Calculations on Mn substituting for Sc (site 2 of 2) in Sc2PbHfO6 in R3 (1 in 8) with r2SCAN meta-GGA (remark: doubtful) yield a ΔE_sub of 5.1 eV.

With AM05, we obtain for Ni substituting for Zn in chalcopyrite ZnSiP2 in I-42d (1 in 8) (remark: doubtful: it includes the strain energy of another functional's geometry) a ΔE_sub of 0.8 eV.

Calculations on a W substitutional on Si in TaSi₂ in P3₂12, No. 153 (1 in 18) with HSE06 hybrid DFT yield a ΔE_sub of 2.8 eV.

Calculations on an I substitutional on Te (site 1 of 2) in Sn₅Te₆ in C2/m, No. 12 (1 in 18) with DFT-LDA (remark: doubtful: it includes the strain energy of another functional's geometry) yield a ΔE_sub of -0.8 eV.

With MS0, we obtain for a Hg substitutional on Al (site 3 of 3) in ordered In₀.₂Ga₀.₂Al₀.₆Sb in P1, No. 1 (1 in 9) (remark: doubtful: it includes the strain energy of another functional's geometry) a ΔE_sub of 0.9 eV.

Calculations on a Ru substitutional on Rh in RhCo₃Al₄ in P4/mmm, No. 123 (1 in 4) with LAK (remark: doubtful: it includes the strain energy of another functional's geometry) yield a ΔE_sub of 0.4 eV.

With TM, we obtain for N substituting for O (4-fold site) in KLaTi2O6 in C2/m (1 in 18) (remark: doubtful: it includes the strain energy of another functional's geometry) a ΔE_sub of 5.1 eV.

Calculations on an I substitutional on Te (site 1 of 2) in ordered HgS₀.₄Te₀.₆ in F222, No. 22 (1 in 9) with r2SCAN meta-GGA yield a ΔE_sub of 0.1 eV.

With GGA-PBEsol, we obtain for a Se substitutional on Te (next to 2 Be and 2 Zn) in BeZn₃Te₄ in P4̄m2, No. 115 (1 in 16) a ΔE_sub of -0.5 eV.

Calculations on a S substitutional on O in VO₂(R) (1 in 16) with GGA-PBEsol yield a ΔE_sub of 3.9 eV.

Calculations on Sr substituting for Ca in Ca2NI in P63/mmc (1 in 16) with r2SCAN meta-GGA yield a ΔE_sub of 0.3 eV.

With DFT-LDA, we obtain for Fe substituting for Pt in BaPt2 in Fd-3m (1 in 16) (remark: doubtful: it includes the strain energy of another functional's geometry) a ΔE_sub of 2.1 eV.

With HSE06 hybrid DFT, we obtain for Re substituting for Ir in IrO2 in P42/mnm (1 in 8) (remark: doubtful: it includes the strain energy of another functional's geometry) a ΔE_sub of -2.9 eV.

Calculations on a S substitutional on Te (site 1 of 4) in ordered Hf₀.₅Zr₀.₅TaTe₄ in P3̄m1, No. 164 (1 in 24) with rVV10 yield a ΔE_sub of -1.1 eV.

Calculations on a Se substitutional on S in Sc₂BiS in R3̄m, No. 166 (1 in 7) with DFT-LDA (remark: doubtful: it includes the strain energy of another functional's geometry) yield a ΔE_sub of 0.7 eV.

With HSE06 hybrid DFT, we obtain for Pd substituting for Zr in 1T-ZrTe2 in P-3m1 (1 in 9) (remark: doubtful: it includes the strain energy of another functional's geometry) a ΔE_sub of 2.9 eV.

With GGA-PBEsol, we obtain for a Sc substitutional on Nb (next to 4 Mo and 4 Rh) in Nb₄Mo₃Rh in Pmmm, No. 47 (1 in 16) a ΔE_sub of -0.4 eV.

With SevenNet-l3i5+D3(BJ) (machine-learned potential), we obtain for a Nb substitutional on Hf (site 1 of 2) in ordered Hf₀.₅Ti₀.₅S₁.₂₅Se₀.₇₅ in P3m1, No. 156 (1 in 8) a ΔE_sub of 1.6 eV.

Calculations on a Ni substitutional on Al in ScAl₂Si in P4/mmm, No. 123 (1 in 16) with DFT-LDA (remark: doubtful: it includes the strain energy of another functional's geometry) yield a ΔE_sub of -0.8 eV.

Calculations on a Ta substitutional on Cu in L12-ordered Au₃Cu (1 in 8) with HSE06 hybrid DFT yield a ΔE_sub of 1.2 eV.

With GGA-PBEsol, we obtain for a Li substitutional on Mg (4-fold site) in Mg₂Ge in P31m, No. 157 (1 in 18) a ΔE_sub of -0.2 eV.

Calculations on an In substitutional on Zn in LaPdCuZn in R3m, No. 160 (1 in 8) with GGA-PBEsol yield a ΔE_sub of 0.0 eV.

Calculations on a Se substitutional on C in Nb₃Al₂C in P4₁32, No. 213 (1 in 4) with MS1 yield a ΔE_sub of 1.4 eV.

With r2SCAN meta-GGA, we obtain for an As substitutional on Ge in CaMgGe in Pnma, No. 62 (1 in 8) a ΔE_sub of -0.7 eV.